Computed values

Compound & Theory & Remark & Activation energy Q for diffusion parallel to [001], incl. any defect formation [eV] & Activation energy Q for diffusion parallel to [1-20], incl. any defect formation [eV] & Activation energy in the easiest direction minus the bulk value [eV] \\
\hline
grain-boundary self-diffusion of Ir along the Σ5 (210)[001] STGB in fcc Ir & GGA-PBEsol & the same calculation in r2SCAN missed its lab check & 2.82 & 3.22 & -1.89 \\